Calculations on Sc2BC2 (space group I4/mmm, tetragonal) with r²SCAN yield a Drude lifetime of the electrons at 300 K of 16.1 fs, a phonon-limited resistivity at 77 K by Ziman's formula in r2SCAN, with any correction for spin-orbit coupling of 0.92 μΩ cm, a plasma energy in r2SCAN of 3.86 eV, a rise of the phonon-limited resistivity with temperature at 300 K in r2SCAN, with any correction for spin-orbit coupling of 0.493 % per K, a ratio of the highest to the lowest resistivity by direction in r2SCAN, with any correction for spin-orbit coupling of 2.47 and a phonon-limited resistivity at 300 K along the best direction in r2SCAN, with any correction for spin-orbit coupling of 12.26 μΩ cm.